Q: What does r²SCAN give for the V_B–H complex in NbB2 in P6/mmm (remark: not checked against measurements; the real crystal is probably full of vacancies, unlike this ideal one)?
A: The log₁₀(N_vac/N_host) for a trapped H fraction of 0.5 at T = 100 °C is -21.8, the log₁₀(N_vac/N_host) for a trapped H fraction of 0.5 at T = 400 °C is -12.4 and the log₁₀(N_vac/N_host) for a trapped H fraction of 0.5 at T = 800 °C is -8.1.

Task: estimate the RPBE on rescaled r2SCAN geometries result for the V_Nb–H complex in NbSi2 in P6222 (remark: not checked against measurements).
Answer: log₁₀(N_vac/N_host) for a trapped H fraction of 0.5 at T = 100 °C -7.4, log₁₀(N_vac/N_host) for a trapped H fraction of 0.5 at T = 400 °C -4.5 and log₁₀(N_vac/N_host) for a trapped H fraction of 0.5 at T = 800 °C -3.2

Q: What does r²SCAN give for the V_Si–H complex in NiSi2 in Fm-3m (remark: not checked against measurements)?
A: The log₁₀(N_vac/N_host) for a trapped H fraction of 0.5 at T = 100 °C is -17.5, the log₁₀(N_vac/N_host) for a trapped H fraction of 0.5 at T = 400 °C is -10.1 and the log₁₀(N_vac/N_host) for a trapped H fraction of 0.5 at T = 800 °C is -6.4.